Computed values

4H hexagonal CdSnO3 (stress-free, space group P31c) was studied in HSE06 on r2SCAN+rVV10 geometries (remark: not checked against measurements; the 4H hexagonal cell's phonons weren't tested), where its computed band gap equals 2.5 eV.

tetragonal (P42/nmc) HfO2 with Ce on 6.25% of the cation sites (clamped to the polar phase's (001) plane at +2% biaxial strain, in its own lowest orientation, one quasi-random Hf30Ce2O64 cell) was studied in HSE06 on r2SCAN+rVV10 geometries (remark: the same calculation in r2SCAN+rVV10 missed its lab check; the tetragonal cell is distorted, and is tetragonal only on average), where its energy relative to the polar Pca21 film equals -21.4 meV per formula unit.